{"compound": "rhombohedral Nb2CN", "space_group": "R-3m", "method": "PBEsol", "density of states within about 0.4 eV of the Fermi level [states/eV per atom]": 0.332}